PBE0 predicts that the (11-20) surface of ScCdInO4 in R3m (3.4 Å film) has an EA of 3.04 eV.
MACE-MPA-0 (machine-learned potential) predicts that a (001)-oriented GeO4Si surface in P21, no. 4 (7.1 Å film) has a surface energy per unit area of 1.41 J/m^2.
PBE+D3(BJ) gives a sheet of Ga2SeS in P3m1 (1 layer) (remark: doubtful) an EA of 3.97 eV.
HSEsol predicts that InNP3Y3 in P4/mmm, no. 123 has a calculated band-gap energy of 0.00 eV.